MACE-MPA-0 (machine-learned potential) predicts that ReIr<sub>5</sub> intermetallic in Cmmm has a highest zone-centre vibration of the computed cell of 179.0 cm⁻¹. PBEsol gives Rb<sub>3</sub>ClBr<sub>2</sub> in Immm a highest zone-centre vibration of the computed cell of 120.7 cm⁻¹. r²SCAN predicts that BaCaSnF8 in Cm has a highest zone-centre vibration of the computed cell of 604.1 cm⁻¹ and an energy of mixing from Ca2SnF8 and Ba2SnF8 in the C2/m structure of 20.47 meV/atom. PET-MAD-S 1.6+D3(BJ) (machine-learned potential) predicts that ordered Sr<sub>0.5</sub>Ca<sub>0.5</sub>As in P-6m2 has a highest zone-centre vibration of the computed cell of 235.2 cm⁻¹. SevenNet-l3i5 (machine-learned potential) gives iron palladium in Fddd a highest zone-centre vibration of the computed cell of 222.5 cm⁻¹. HSE06+D3 gives SeS<sub>3</sub> in P1 a highest zone-centre vibration of the computed cell of 509.8 cm⁻¹ and an energy of mixing from S and Se in the C2221 structure of 19.26 meV/atom. MACE-MPA-0 (machine-learned potential) gives FeCo3B2 in Fmm2 a highest zone-centre vibration of the computed cell of 518.6 cm⁻¹. LDA gives calcium fluorobromide in F-43m a highest zone-centre vibration of the computed cell of 250.9 cm⁻¹. r²SCAN+D3(BJ) predicts that ZnCdAl₂Cl₈ in #1 has a highest zone-centre vibration of the computed cell of 545.0 cm⁻¹ and an energy of mixing from CdAlCl4 and ZnAlCl4 in the P-1 structure of -1.462 meV/atom. PBEsol predicts that ordered Mg<sub>0.5</sub>Zn<sub>0.5</sub>Te in Pmn2<sub>1</sub> has a highest zone-centre vibration of the computed cell of 266.5 cm⁻¹. HISS predicts that calcium vanadium oxide (Ca<sub>3</sub>VO<sub>4</sub>) in Cmmm (remark: not the ground state) has a highest zone-centre vibration of the computed cell of 535.7 cm⁻¹ and a largest spin moment on one atom of 2.515 μB. r²SCAN predicts that ordered Zn<sub>0.75</sub>Hg<sub>0.25</sub>Se in Amm2 has a highest zone-centre vibration of the computed cell of 219.4 cm⁻¹ and an energy of mixing from HgSe and ZnSe in the P42/mnm structure of 20.11 meV/atom. r²SCAN gives Ag<sub>2</sub>SiS<sub>3</sub> in Imm2 a highest zone-centre vibration of the computed cell of 581.8 cm⁻¹. EAM (force field) predicts that CuAuAg4 in C2/m has a highest zone-centre vibration of the computed cell of 185.9 cm⁻¹. r²SCAN gives BaAgI<sub>2</sub>Br in C2 a highest zone-centre vibration of the computed cell of 138.1 cm⁻¹ and an energy of mixing from BaAgI3 and BaAgBr3 in the C2/m structure of 12.85 meV/atom. HSE06 gives ordered In<sub>0.25</sub>Ga<sub>0.25</sub>Al<sub>0.5</sub>As<sub>0.5</sub>Sb<sub>0.5</sub> in P2 a highest zone-centre vibration of the computed cell of 342.3 cm⁻¹. r²SCAN gives ordered In<sub>0.5</sub>Ga<sub>0.25</sub>Al<sub>0.25</sub>As<sub>0.5</sub>P<sub>0.5</sub> in Cm a highest zone-centre vibration of the computed cell of 399.4 cm⁻¹ and an energy of mixing from In2GaAlAs4 and In2GaAlP4 in the Cm structure of 4.797 meV/atom. PET-MAD-S 1.6 (machine-learned potential) gives Bi<sub>4</sub>PdRh intermetallic in P2/m a highest zone-centre vibration of the computed cell of 118.5 cm⁻¹. rev-vdW-DF2 predicts that Se2PtS6 in C2/m has a highest zone-centre vibration of the computed cell of 334.0 cm⁻¹. PET-MAD-S 1.6 (machine-learned potential) gives Al5In3 in Amm2 (remark: doubtful: it relaxed to a cell whose proportions differ from the given one's by over 8%) a highest zone-centre vibration of the computed cell of 332.3 cm⁻¹ and an energy of mixing from Al and In in the P63/mmc structure of 143.7 meV/atom. r²SCAN predicts that In<sub>6</sub>As<sub>5</sub>N in P31m has a highest zone-centre vibration of the computed cell of 482.9 cm⁻¹ and an energy of mixing from InN and InAs in the P63mc structure of 53.32 meV/atom. r²SCAN predicts that PbSbO2Cl in Cmcm has a highest zone-centre vibration of the computed cell of 578.7 cm⁻¹. r²SCAN predicts that thallium indium bismuth oxide (TlInBi<sub>2</sub>O<sub>8</sub>) in C2/m has a highest zone-centre vibration of the computed cell of 670.6 cm⁻¹. r²SCAN+D3(BJ) predicts that TeSbI in P2<sub>1</sub>/m has a highest zone-centre vibration of the computed cell of 178.4 cm⁻¹.